Simulation summary

Task: estimate the PBEsol ΔSCF on r²SCAN+rVV10 geometries result for a surface Pd atom (bonded to 9 Pd, and to O of the adsorbate; 0.1 Å above the adsorbate-free surface's top heavy atom) beside intact adsorbed acetic acid on bare Pd(111) (coverage 0.95 per nm²).
Answer: Pd 3d5/2 binding energy (referenced to the Fermi level, calibrated to one measured line) 335.07 eV and binding energy offset of the palladium 3d5/2 photoemission peak from the substrate's own peak -0.02 eV